First-principles data

1. Zn3Ni12Ti in #123: DFT (r2SCAN) (ρλ)_max (worst transport axis) 28.7 ×10⁻¹⁶ Ω m², current spin polarization 12 %
2. VTi2B2 in #127: DFT (r2SCAN) (ρλ)_max (worst transport axis) 30.3 ×10⁻¹⁶ Ω m²
3. La2Pd3ZnGa4 in P-4m2: DFT (r2SCAN) (ρλ)_max (worst transport axis) 24.3 ×10⁻¹⁶ Ω m²
4. IrNiSr2Ge2 in #72: r2SCAN+rVV10 (ρλ)_max (worst transport axis) 34.1 ×10⁻¹⁶ Ω m²
5. AuNiMg2N in #123: DFT (r2SCAN) (ρλ)_max (worst transport axis) 42.5 ×10⁻¹⁶ Ω m²
6. IrB in Cmcm: DFT (r2SCAN) (ρλ)_max (worst transport axis) 50.7 ×10⁻¹⁶ Ω m²
7. CsPaPt2Sb2 in P-3m1: r2SCAN+rVV10 (ρλ)_max (worst transport axis) 119 ×10⁻¹⁶ Ω m²
8. Zr2Cu2Ga3 in Cmcm: DFT (r2SCAN) (ρλ)_max (worst transport axis) 48.4 ×10⁻¹⁶ Ω m²
9. In3Zn3Sc2 in #6: DFT (r2SCAN) (ρλ)_max (worst transport axis) 17.7 ×10⁻¹⁶ Ω m²
10. GaRu2Mg2 in #127: DFT (r2SCAN) (ρλ)_max (worst transport axis) 23.5 ×10⁻¹⁶ Ω m², current spin polarization -11 %
11. AgCa2Ge2 in #12: DFT (r2SCAN) (ρλ)_max (worst transport axis) 50.9 ×10⁻¹⁶ Ω m²
12. ordered CrAs0.5P0.5 in #59: DFT (r2SCAN) (ρλ)_max (worst transport axis) 46.6 ×10⁻¹⁶ Ω m²